Calculations on tetragonal KNa2Se4V (I-42m) with PBEsol yield a mh* (harmonic average over directions) of 0.886 m_e.
Calculations on monoclinic HgTe3Zn2 (Cc) with r2SCAN+SOC yield a mh* (harmonic average over directions) of 0.131 m_e.
With PBEsol, we obtain for triclinic Al2Li4S5Se3Tl2 (P1) a mh* (harmonic average over directions) of 0.540 m_e and an enthalpy of mixing ΔH_mix from the I-4 end members Li2TlAlSe4 and Li2TlAlS4 of 2.173 meV atom⁻¹.
With OFR2, we obtain for rhombohedral Ag3As2Cs2Rb (R-3m) a mh* (harmonic average over directions) of 1.046 m_e and an enthalpy of mixing ΔH_mix from the R-3m end members Cs3Ag3As2 and Rb3Ag3As2 of 22.30 meV atom⁻¹.
With r2SCAN, we obtain for tetragonal Ag2NaPS4 (I-42m) a mh* (harmonic average over directions) of 0.743 m_e, a G_Hill of 10.78 GPa, a VRH-averaged elastic modulus E of 29.94 GPa, a c11 of 64.87 GPa, a c12 of 39.21 GPa and a c13 of 41.69 GPa.
With r2SCAN+D3(BJ), we obtain for monoclinic MoSSe2TeW (Cm) a mh* (harmonic average over directions) of 1.190 m_e and an enthalpy of mixing ΔH_mix from the Pm end members WMoSSe3 and WMoSTe3 of 3.454 meV atom⁻¹.
With BLYP, we obtain for monoclinic Cd6MgS8Zn (Pm) a mh* (harmonic average over directions) of 0.390 m_e.
Calculations on monoclinic Br2Cl4Cs2Zr (C2/m) with HSE06 (remark: doubtful) yield a mh* (harmonic average over directions) of 3.197 m_e.
Calculations on monoclinic Al2As2GaIn3P4 (Cm) with SCAN+rVV10 yield a mh* (harmonic average over directions) of 0.213 m_e.
Calculations on tetragonal Br4Cl2Rb2Ti (I4/mmm) with r2SCAN (remark: doubtful) yield a mh* (harmonic average over directions) of 1.113 m_e.
Calculations on HgAlGaTe2Se2 (P1) with HSE06 (remark: doubtful) yield a mh* (harmonic average over directions) of 0.334 m_e.
Calculations on monoclinic SSe5W3 (Cm) with rev-vdW-DF2 yield a mh* (harmonic average over directions) of 0.869 m_e, a G_Hill of 35.98 GPa, a VRH-averaged elastic modulus E of 87.41 GPa, a maximum phonon frequency at Γ (simulation cell) of 373.4 1/cm, an enthalpy of mixing ΔH_mix from the R3m end members WS2 and WSe2 of 1.127 meV atom⁻¹ and a ν_VRH of 0.215.
Calculations on LaAlNb2O8 (P2) with PBEsol (remark: doubtful) yield a mh* (harmonic average over directions) of 1.269 m_e.
With r2SCAN+rVV10, we obtain for a nanosheet of monoclinic S4TeZr (P2/m) (4L) a mh* (harmonic average over directions) of 0.178 m_e.
Calculations on Sr2SnTe3 (C2/c) with PBEsol yield a mh* (harmonic average over directions) of 0.617 m_e.
Calculations on orthorhombic CdHg2S2Se (Cmc21) with r2SCAN (remark: doubtful: the gap is so narrow that the bands may be inverted) yield a mh* (harmonic average over directions) of 0.121 m_e.